- tantalum niobium tungsten selenide TaNb2WSe8 (Pmm2, No. 25), neutral vacancy on the selenium sublattice (VSe) (next to 1 Nb and 2 Ta), 24-atom cell, chemical potentials of the pure elements: rVV10 defect formation energy 2.2 eV